Simulation summary

Crystal	Symmetry	Theory	Remark	Mixing energy relative to Ag2HgGeSe3Te and Cu2HgGeSe3Te in the Cm structure [meV/atom]
AgCuGeHgSe3Te	No. 1	r²SCAN+SOC	doubtful: it includes the strain energy of another functional's geometry	-0.033